{"compound": "In-Ga-O in the amorphous phase (In:Ga at. ratio 1:1)", "system": "O atom (bonded to 2 In and 1 Ga; to 1 In and 2 Ga without the defect; 3.35 Å from the defect) at an O vacancy (charge +2; the missing O was bonded to 1 In and 2 Ga; nearest metals In at 2.1 Å, Ga at 2.2 Å, Ga at 2.3 Å, Ga at 2.7 Å and Ga at 3.2 Å)", "method": "r2SCAN", "remark": "not checked against measurements; a learned potential made the glass; includes a lasting rearrangement of the glass; without the cell's charged background, about 0.2 eV higher per unit of positive charge; with the core hole its sign may differ", "initial-state O 1s binding-energy shift (relative to its element's mean in the defect-free film) [eV]": -0.41, "initial-state O 1s binding-energy shift (relative to the same atom without the defect) [eV]": -0.42}
{"compound": "the reaction CHOH* → HCO* + H* on Si-terminated IrSi(011) (axes b < a < c)", "method": "r2SCAN+rVV10//rev-vdW-DF2", "remark": "not checked against measurements", "reaction energy (each species adsorbed separately) [eV]": -0.94}
{"compound": "SiMe3(NHSiMe3) adsorbed on amorphous SiO2 with 2.1 OSiMe3 and 2.1 OH per nm²", "system": "coverage 0.69 per nm², intact", "method": "RPBE-D3//r2SCAN+rVV10", "remark": "not checked against measurements; one small patch, and a learned potential made the glass; the surface is metastable, as it has a lower form", "adsorption energy (negative if bound) [eV]": -0.76}
{"compound": "InGaZnO4 in a low-density amorphous state at 4.75 g/cm³", "system": "O atom (neighbours Ga at 1.84 Å (which has 4 O), Ga at 1.88 Å (3 O), In at 2.16 Å (5 O); 2.53 Å from the defect) at an O vacancy holding one H (charge 0; as H on metal; the missing O was bonded to 2 In and 1 Ga; nearest metals Ga at 1.8 Å, In at 2.2 Å, In at 2.4 Å, Ga at 3.3 Å and Zn at 3.3 Å)", "method": "LAK on r2SCAN geometries", "remark": "a learned potential made the glass; it may ionize in a larger cell; this form is never the stable one in HSE06", "net s spin on the atom (in its PAW sphere) [electrons]": 0.018, "net p spin on the atom (in its PAW sphere) [electrons]": 0.050}
{"compound": "β-Si3N4 (0001) surface with NH2 and NH densities of 6.0 and 6.0 nm⁻², respectively", "system": "reaction N-H* + SiMe3(OMe) → N-SiMe3* + MeOH (first ligand exchange), 1.50 nm² cell", "method": "ωB97M-V//r2SCAN+rVV10 with a CCSD(T) cluster correction", "remark": "r2SCAN+rVV10 missed its lab check on barriers", "activation barrier (from the adsorbed state) [eV]": 1.54, "transition-state energy (relative to the separated reactants) [eV]": 1.02, "reverse barrier (from the adsorbed products) [eV]": 1.13, "overall barrier (largest rise from any state to a later one, desorption included) [eV]": 1.54}
{"compound": "clean W(110) surface", "system": "reaction WCl5 → WCl4* + Cl* at a full inhibitor layer of butanethiol (bound by BuSH → C4H9* + S* + ½ H2; 2.7 per nm²), 1.48 nm² cell", "method": "rev-vdW-DF2//r2SCAN+rVV10", "remark": "not checked against measurements; the inhibitors move aside, over an unknown barrier; the top may be a constrained point on the way into the layer", "transition-state energy (relative to the separated reactants) [eV]": -0.98}
{"compound": "180° domain wall on the (21-30) plane in wurtzite Al0.630Sc0.370N", "system": "an IDB* with a kink every 2½ cells, whose step moves those kinks, one random arrangement of 216 sites", "method": "HSE06 on r2SCAN+rVV10 geometries", "remark": "not checked against measurements", "wall energy [mJ/m²]": 189}
{"compound": "Zr2Si", "space_group": "I4/mcm", "system": "off-center Cl on Zr's site", "method": "r2SCAN + defect scattering theory", "remark": "not checked against measurements", "residual resistivity in the dilute limit (averaged over directions) [μΩ cm per at.%]": 67.6, "residual resistivity in the dilute limit (along a) [μΩ cm per at.%]": 86.8, "residual resistivity in the dilute limit (along c) [μΩ cm per at.%]": 29.3}
{"compound": "GaAs", "space_group": "F-43m", "system": "under a constant hydrostatic tension of 2 GPa, in shear on (111) along [11-2], other stresses relaxed, stress and strain counted from the hydrostatic state", "method": "HSE06 on r2SCAN geometries", "remark": "on a coarse k-mesh that may miss the band edges", "band gap (at r2SCAN's highest stress) [eV]": 0.00}
{"compound": "In-Ga-O in the amorphous phase (In:Ga at. ratio 3:1)", "system": "O atom (bonded to 2 In and 1 Ga at 1.86 to 2.20 Å), defect-free, quenched sample 1", "method": "LAK on r2SCAN geometries", "remark": "such values missed their lab check; a learned potential made the glass", "quadrupole coupling C_Q of ¹⁷O [MHz]": 4.79}
{"compound": "clean TiN(100) surface", "system": "reaction [C6H5N]H* + WF6 → [C6H5N]WF5* + HF at a full inhibitor layer of aniline (bound by aniline → C6H6N* + ½ H2; 4.5 per nm²), less one molecule per cell,, 1.78 nm² cell", "method": "optB88-vdW//r2SCAN+rVV10", "remark": "not checked against measurements", "reaction energy (from the separated reactants to the adsorbed products) [eV]": -1.53, "reaction energy (from the separated reactants to the separated products) [eV]": -0.97}
{"compound": "C-type Y2O3", "system": "Si_i defect", "method": "r2SCAN", "Bader charge of the Si atom (defect charge +4) [e]": 3.29, "Bader charge of the Si atom (defect charge +2) [e]": 1.81, "Bader charge of the Si atom (defect charge 0) [e]": 0.52, "Bader charge of the Si atom (defect charge -1) [e]": 0.04, "Bader charge of the Si atom (defect charge -2) [e]": -0.66}
{"compound": "gaseous W(NH2)2", "system": "name: diamidotungsten", "method": "ωB97X-D3(BJ)", "remark": "a ground state's spin is unsure", "Hirshfeld charge on the W atom [e]": 0.31, "Hirshfeld charge on each amido ligand [e]": -0.16, "Hirshfeld spin population on the W atom": 3.79, "Hirshfeld spin population on each amido ligand": 0.11}
{"compound": "niobium rhenium silicide (NbReSi)", "space_group": "P-62m", "system": "r2SCAN structure", "method": "PBEsol + Boltzmann transport with a constant mean free path", "remark": "not checked against measurements", "transverse orbital magnetoresistance Δρ/ρ (averaged over three axes, with field times mean free path at 100 T nm) [%]": 1.9, "transverse orbital magnetoresistance Δρ/ρ (averaged over three axes, with field times mean free path at 1000 T nm) [%]": 51, "longitudinal orbital magnetoresistance Δρ/ρ (averaged over three axes, with field times mean free path at 100 T nm) [%]": 0.96, "longitudinal orbital magnetoresistance Δρ/ρ (averaged over three axes, with field times mean free path at 1000 T nm) [%]": 20}
{"compound": "monoclinic HfO2", "space_group": "P21/c", "system": "Cr on Hf's site, charge -1, spin 3/2, about C1 symmetry, nucleus: Hf with 7 O at 2.04 to 2.24 Å, 3.09 Å from the atom with the most spin", "method": "HSE06", "remark": "hardly checked against measurements for such a metal; the isotropic part lacks core polarization", "principal ¹⁷⁷Hf hyperfine value (smallest in size) [MHz]": 5.91, "principal ¹⁷⁷Hf hyperfine value (middle in size) [MHz]": 6.24, "principal ¹⁷⁷Hf hyperfine value (largest in size) [MHz]": 6.84}
{"compound": "sub-stoichiometric tetragonal ZrO2 (P42/nmc) with 1.56% uncompensated vacancies on O sites", "system": "clamped to the polar phase's (001) plane at 0% biaxial strain, in its own lowest orientation, Zr32O63 cell", "method": "r2SCAN+rVV10", "effective coordination number of Zr": 6.3, "mean bond length of Zr [Å]": 2.148, "effective coordination number of O": 3.2, "mean bond length of O [Å]": 2.148}